Al2N5Sc3 (C2/m, monoclinic) was studied in PBEsol, where its lowest zone-centre optic mode frequency (negative when imaginary) equals 188.3 1/cm. AgIrLa2Sb2 (R3m, rhombohedral) was studied in MACE-MPA-0 (machine-learned potential), where its lowest zone-centre optic mode frequency (negative when imaginary) equals 43.87 1/cm.